First-principles data

HfSiTe4 (Cmc21) by vdW-DF-cx => V/N 27.8 Å3/atom
yttrium oxytelluride (Y2O2Te) (No. 139) by r²SCAN+D4 => V/N 19.0 Å3/atom
W2MoGe (No. 129) by r²SCAN => V/N 15.5 Å3/atom
NaLa10Ru6Rh4Si8O (Amm2) by r²SCAN => V/N 22.2 Å3/atom
Cs3Nb9Sb7 (No. 187) by r²SCAN+rVV10 => V/N 27.9 Å3/atom
HfIBr2 (No. 59) by r²SCAN+rVV10 => V/N 33.2 Å3/atom
NaCo7F16 (No. 97) by r²SCAN+U => V/N 10.7 Å3/atom
LiBeSnPN4 (No. 82) by r²SCAN => V/N 10.0 Å3/atom